First-principles data

According to derived from HSE06, and from the study of self-trapping (r2SCAN+rVV10, with the carrier's self-interaction removed), with any spin-orbit correction, MgIn2S4 [P4122] has a calculated band gap, with any spin-orbit shift, less the depth of the self-trapped hole's level of 1.69 eV. At the derived from HSE06+D3, and from the study of self-trapping (r2SCAN, with the carrier's self-interaction removed), with any spin-orbit correction level, NbCsB<sub>2</sub>O<sub>6</sub> [No. 31] shows a calculated band gap, with any spin-orbit shift, less the depth of the self-trapped hole's level of 2.45 eV. At the derived from HSE06, and from the study of self-trapping (r2SCAN, with the carrier's self-interaction removed), with any spin-orbit correction level, Cu3PO4 [P-3m1] shows a calculated band gap, with any spin-orbit shift, less the depth of the self-trapped hole's level of 0.83 eV. At the derived from HSE06, and from the study of self-trapping (r2SCAN, with the carrier's self-interaction removed), with any spin-orbit correction level, K2SiS3 [C2/m] shows a calculated band gap, with any spin-orbit shift, less the depth of the self-trapped hole's level of 2.59 eV. At the derived from HSE06, and from the study of self-trapping (r2SCAN+rVV10, with the carrier's self-interaction removed), with any spin-orbit correction level, Ag(C<sub>4</sub>H<sub>6</sub>N<sub>2</sub>S)(NO<sub>3</sub>) [No. 2] shows a calculated band gap, with any spin-orbit shift, less the depth of the self-trapped hole's level of 2.39 eV. At the derived from HSE06, and from the study of self-trapping (r2SCAN, with the carrier's self-interaction removed), with any spin-orbit correction level, α-Li<sub>3</sub>BN<sub>2</sub> shows a calculated band gap, with any spin-orbit shift, less the depth of the self-trapped hole's level of 3.52 eV. According to derived from HSE06, and from the study of self-trapping (r2SCAN, with the carrier's self-interaction removed), with any spin-orbit correction, DyAsO<sub>4</sub> [No. 141] (remark: 4f levels left out) has a calculated band gap, with any spin-orbit shift, less the depth of the self-trapped hole's level of 4.30 eV. According to derived from HSE06, and from the study of self-trapping (r2SCAN+rVV10, with the carrier's self-interaction removed), with any spin-orbit correction, AgZn<sub>2</sub>O<sub>4</sub>B [No. 14] has a calculated band gap, with any spin-orbit shift, less the depth of the self-trapped hole's level of 0.82 eV. At the derived from HSE06, and from the study of self-trapping (r2SCAN+rVV10, with the carrier's self-interaction removed), with any spin-orbit correction level, Cs<sub>3</sub>Se<sub>2</sub>H [No. 14] shows a calculated band gap, with any spin-orbit shift, less the depth of the self-trapped hole's level of 1.60 eV. At the derived from HSE06, and from the study of self-trapping (r2SCAN+rVV10, with the carrier's self-interaction removed), with any spin-orbit correction level, quartz-type GeO<sub>2</sub> shows a calculated band gap, with any spin-orbit shift, less the depth of the self-trapped hole's level of 3.33 eV. At the derived from HSE06, and from the study of self-trapping (r2SCAN+rVV10, with the carrier's self-interaction removed), with any spin-orbit correction level, alpha-Ba<sub>2</sub>P<sub>2</sub>O<sub>7</sub> shows a calculated band gap, with any spin-orbit shift, less the depth of the self-trapped hole's level of 4.91 eV. At the derived from HSE06, and from the study of self-trapping (r2SCAN, with the carrier's self-interaction removed), with any spin-orbit correction level, Al<sub>2</sub>Ca<sub>3</sub>Si<sub>3</sub>O<sub>12</sub> [No. 230] shows a calculated band gap, with any spin-orbit shift, less the depth of the self-trapped hole's level of 5.03 eV. At the derived from HSE06, and from the study of self-trapping (r2SCAN+rVV10, with the carrier's self-interaction removed), with any spin-orbit correction level, CdSe<sub>2</sub>O<sub>5</sub> [No. 15] shows a calculated band gap, with any spin-orbit shift, less the depth of the self-trapped hole's level of 3.24 eV. At the derived from HSE06, and from the study of self-trapping (r2SCAN+rVV10, with the carrier's self-interaction removed), with any spin-orbit correction level, the magnesium mercury sulfide Mg<sub>3</sub>HgS<sub>4</sub> [No. 215] shows a calculated band gap, with any spin-orbit shift, less the depth of the self-trapped hole's level of 1.91 eV. At the derived from HSE06, and from the study of self-trapping (r2SCAN, with the carrier's self-interaction removed), with any spin-orbit correction level, cubic BaSnO3 [Pm-3m] shows a calculated band gap, with any spin-orbit shift, less the depth of the self-trapped hole's level of 1.65 eV. At the derived from HSE06, and from the study of self-trapping (r2SCAN, with the carrier's self-interaction removed), with any spin-orbit correction level, Mg2InPN4 [Pmn21] shows a calculated band gap, with any spin-orbit shift, less the depth of the self-trapped hole's level of 2.65 eV.